Task: estimate the DFT-HSE06 result for the (10-10) surface of Ti2Ni3Cu3 in R32 (7.8 Å film).
Answer: mean density of states in a window of roughly ±0.2 eV centred on EF 0.413 states/eV per atom

Q: What does DFT-r2SCAN give for the (11-20) surface of PdAuSnSb in P3m1 (8.4 Å film)?
A: The workfunction is 4.66 eV.

Q: What does SevenNet-0 (machine-learned potential) give for AgSnSb(110) surface in F-43m, No. 216 (11.9-Å-thick slab)?
A: The surface energy is 0.25 J m-2.

Task: estimate the r2SCAN+D3(BJ) result for Sc3S2(0001) surface in R-3c, No. 167 (8.8-Å-thick slab).
Answer: mean density of states in a window of roughly ±0.2 eV centred on EF 1.059 states/eV per atom

Q: What does DFT-HSE06 give for Ti2V6C4AsP3 in Cm, No. 8 (remark: doubtful: the average over energy may be far from the value at the Fermi level itself, and can even change the other way)?
A: The mean density of states in a window of roughly ±0.4 eV centred on EF is 0.285 states/eV per atom.

Task: estimate the DFT-r2SCAN result for Hf2NiAg3(110) surface in P4mm, No. 99 (4.8-Å-thick slab).
Answer: workfunction 4.36 eV

Task: estimate the DFT-HSE06 result for FeRh2In(110) surface in Fm-3m, No. 225 (8.7-Å-thick slab).
Answer: workfunction 4.40 eV

Q: What does DFT (LDA) give for HfZr2TiO8 in P-42m, No. 111?
A: The calculated largest energy gap near the Fermi level is 3.287 eV and the calculated energy separation between the highest filled and lowest empty states is 3.287 eV.

Q: What does DFT-HSE06 give for Co substituting for Pt (10-fold site) in MoPt2Si3 in Pmc21 (1 in 8)?
A: The energy of substitution is 1.18 eV.

Task: estimate the DFT-HSE06 result for Zr4C2TeSe(11-20) surface in P-6m2, No. 187 (3.5-Å-thick slab) (remark: doubtful: it includes the strain energy of another functional's geometry).
Answer: surface energy 1.41 J m-2

Q: What does DFT-r2SCAN give for the (100) surface of Li2TlAsS4 in I-42m (16.5 Å film)?
A: The surface energy is 0.29 J m-2.

Task: estimate the BEEF-vdW result for a (110) film of Ti2NbCo (thickness ≈ 8 Å, indices referred to the ordered cell, Fe substituted for the outermost Co).
Answer: workfunction 4.27 eV

Q: What does sX-LDA give for Li2BaCaP2(11-20) surface in P-3m1, No. 164 (8.8-Å-thick slab)?
A: The VBM depth below vacuum is 3.53 eV.

Task: estimate the AM05 result for substitutional palladium on the copper site in TaPtCu4 in F-43m, No. 216 (1/16 substitution).
Answer: mean density of states in a window of roughly ±0.4 eV centred on EF 0.458 states/eV per atom

Q: What does r2SCAN+rVV10 give for HfZr2SSe5 in P3m1, No. 156?
A: The calculated largest energy gap near the Fermi level is 0.669 eV and the calculated energy separation between the highest filled and lowest empty states is 0.669 eV.

Task: estimate the r2SCAN+rVV10 result for Mn3Si4 in I4/mmm, No. 139.
Answer: magnetic moment 0.12 μB/atom

Task: estimate the DFT-PBEsol result for Ag3AuAl2 in Amm2, No. 38.
Answer: mean bond length at the Ag site for 14-fold coordination 2.944 Å

Task: estimate the BEEF-vdW result for In5Sn(10-10) surface in R32, No. 155 (9.9-Å-thick slab).
Answer: workfunction 4.12 eV

Q: What does DFT-HSE06 give for CaPtAl in Pnma, No. 62 (remark: doubtful: it includes the strain energy of another functional's geometry)?
A: The heat of formation is -1.03 eV atom⁻¹.

Task: estimate the DFT-r2SCAN result for the (010) surface of FeBi2SnO6 in P21/c (12.0 Å film).
Answer: calculated energy gap 0.79 eV

Q: What does WC give for Ni3Ti-type ZrPd3(0001) surface (11.5-Å-thick slab)?
A: The calculated energy gap is 0.00 eV.

Q: What does TM give for In5NP3As(11-20) surface in R3m, No. 160 (8.1-Å-thick slab)?
A: The VBM depth below vacuum is 5.22 eV.

Task: estimate the r2SCAN+SOC result for YRu4Sn6 in I-42m, No. 121 (remark: doubtful: it includes the strain energy of another functional's geometry).
Answer: heat of formation -0.33 eV atom⁻¹

Task: estimate the rev-vdW-DF2 result for a neutral indium-site vacancy (site 3 of 4) in In3As2Sb in Pmm2, No. 25 (24-atom simulation cell, with respect to the elemental phases) (remark: doubtful: it includes the strain energy of another functional's geometry).
Answer: ΔEf 1.88 eV